CaSi2P2F2 (P3m1, no. 156), temperature: 300 | Boltzmann equation in PET-MAD, on a structure that the potential relaxed and DFT didn't | κC/(κP + κC) at room temperature (phonon BTE, ML potential): 2 % | 4ph share of the total scattering rate of heat-carrying phonons at room temperature (phonon BTE with an ML potential): 12 % | Λ50 at room temperature (phonon BTE, MLIP): 30.0 nm